DFT results

ordered In₀.₁₂₅Al₀.₈₇₅As₀.₈₇₅P₀.₁₂₅ in #8, under an applied pressure of 8 GPa
functional: r²SCAN
lattice constant a: 13.00 Å
b: 3.913 Å
c-axis length: 13.55 Å
ρ: 4.203 g cm⁻³
average nearest-neighbor distance: 2.375 Å
shortest bond length from Al to its first coordination sphere: 2.317 Å

SrAuIn in Pnma, +2.25% biaxial strain in the (001) plane, other dimensions held
functional: MS-PBEl
DOS within ~0.4 eV of EF: 0.503 states/eV per atom